Simulation summary

ZrNi<sub>5</sub>B<sub>2</sub> [Immm, no. 71], (100) face, 8.4 Å thick layer by PET-OMat-S (machine-learned potential) → surface energy 2.33 J/m2
MgZn<sub>2</sub>F<sub>6</sub> [P-31m, no. 162], (10-10) face, 13.3 Å thick layer by SevenNet-0 (machine-learned potential) → surface energy 0.65 J/m2
La<sub>2</sub>Sc<sub>2</sub>BiSb [I4mm, no. 107], (100) face, 9.0 Å thick layer by GGA-PBEsol → surface energy 1.06 J/m2
Zr4Co [Ibam], (010) surface, 18.9 Å film by N12 (remark: doubtful: it includes the strain energy of another functional's geometry) → surface energy 1.63 J/m2